## GeO3Ra (#166)
r2SCAN results
r2SCAN-BTE phonon thermal conductivity at 300 K, maximised over all directions: 4.76 W m-1 K-1

## LaS2 (lanthanum disulfide) (#62)
r2SCAN results
r2SCAN-BTE phonon thermal conductivity at 300 K, maximised over all directions: 3.13 W m-1 K-1

## O8ScSe2V (#14)
r2SCAN results
r2SCAN-BTE phonon thermal conductivity at 300 K, maximised over all directions: 1.82 W m-1 K-1

## S3SeSr4 (#12)
r2SCAN results
r2SCAN-BTE phonon thermal conductivity at 300 K, maximised over all directions: 7.14 W m-1 K-1